First-principles data

- Ga5As4Sb in R3m, (11-20) surface, 6.1 Å film: DFT-PBEsol surface energy 0.66 J m-2
- (100)-oriented AgAuSn surface in I4mm, d$_{slab}$ = 5.5 Å: revPBE (remark: doubtful: it includes the strain energy of another functional's geometry) surface energy 0.68 J m-2
- (110)-oriented CoTi surface in Pm$\bar{3}$m, d$_{slab}$ = 6.2 Å: PET-OMat-S (machine-learned potential) surface energy 1.76 J m-2
- (11$\bar{2}$0)-oriented CGa$_2$S surface in R3m, d$_{slab}$ = 3.5 Å: PET-MAD-S 1.6 (machine-learned potential) surface energy 0.85 J m-2
- (10$\bar{1}$0)-oriented 211 MAX phase AlCZr$_2$ surface, d$_{slab}$ = 5.7 Å: PET-OMAD-S (machine-learned potential) surface energy 2.06 J m-2
- HfO2 in P42/nmc, (100) surface, 8.9 Å film: rSCAN (remark: doubtful: it includes the strain energy of another functional's geometry) surface energy 1.74 J m-2
- (001)-oriented B1 yttrium mononitride surface, d$_{slab}$ = 4.9 Å: RPBE (remark: doubtful: it includes the strain energy of another functional's geometry) surface energy 0.77 J m-2
- Co2CSe in Pmn21, (100) surface, 5.6 Å film: AM05 (remark: doubtful: it includes the strain energy of another functional's geometry) surface energy 1.10 J m-2
- Al3P2As in Imm2, (010) surface, 5.9 Å film: PBE+D3 (remark: doubtful: it includes the strain energy of another functional's geometry) surface energy 1.17 J m-2
- (11$\bar{2}$0)-oriented GaInSb$_2$ surface in P3m1, d$_{slab}$ = 8.8 Å: DFT (LDA) surface energy 0.48 J m-2
- (010)-oriented GeO$_4$Si surface in P2$_1$/c, d$_{slab}$ = 4.4 Å: SevenNet-0 (machine-learned potential) surface energy 0.78 J m-2
- (101)-oriented Ge$_2$Rh$_2$Sr surface in I4/mmm, d$_{slab}$ = 3.9 Å: DFT-PBE surface energy 1.20 J m-2
- (100)-oriented titania-II surface in Pbcn, d$_{slab}$ = 6.8 Å: DFT-PBE (remark: doubtful: it includes the strain energy of another functional's geometry) surface energy 1.19 J m-2; vs experimental value: TiO2 (rutile, P42/mnm): mean surface energy = 2.2 J/m² (anhydrous surface)
- AlBN2 in P3m1, (11-20) surface, 7.1 Å film: PET-OMAD-S (machine-learned potential) surface energy 1.10 J m-2
- (10$\bar{1}$0)-oriented MgO$_2$Zn surface in R$\bar{3}$m, d$_{slab}$ = 3.5 Å: DFT-PBEsol surface energy 1.60 J m-2
- TiNbRu4Al2 in R-3m, (11-20) surface, 8.6 Å film: DFT-r2SCAN (remark: doubtful: it includes the strain energy of another functional's geometry) surface energy 2.65 J m-2
- (110)-oriented BrCaPSr surface in P4/mmm, d$_{slab}$ = 9.2 Å: revPBE+D3 (remark: doubtful: it includes the strain energy of another functional's geometry) surface energy 0.45 J m-2
- (100)-oriented CoIrSi$_2$ surface in P2$_1$, d$_{slab}$ = 13.7 Å: PW91 (remark: doubtful: it includes the strain energy of another functional's geometry) surface energy 2.27 J m-2
- (10$\bar{1}$0)-oriented wurtzite aluminum nitride surface, d$_{slab}$ = 10.7 Å: DFT-PBE (remark: doubtful: it includes the strain energy of another functional's geometry) surface energy 2.24 J m-2
- β-Ag2Te in P21/c, (001) surface, 15.2 Å film: PET-OMat-S+D3(BJ) (machine-learned potential) surface energy 0.74 J m-2
- (10$\bar{1}$0)-oriented Al$_5$GaN$_6$ surface in P31m, d$_{slab}$ = 9.4 Å: DFT-PBEsol surface energy 2.41 J m-2
- (100)-oriented CuNaSe surface in P4/nmm, d$_{slab}$ = 10.1 Å: DFT-PBEsol surface energy 0.45 J m-2
- (11$\bar{2}$0)-oriented CHfNZr surface in R3m, d$_{slab}$ = 6.5 Å: DFT-PBE surface energy 3.03 J m-2
- (110)-oriented GeNi$_2$Si surface in Pmm2, d$_{slab}$ = 9.0 Å: DFT-PBEsol surface energy 0.98 J m-2